Compound & Symmetry & System & Method & Volume [Å³/atom] \\
\hline
Mo5Ta & P2/m & [100] axis strained uniaxially by +2% & HSE06 & 15.9 \\
MgCdZn2Te4 & R3m & - & r2SCAN & 31.5 \\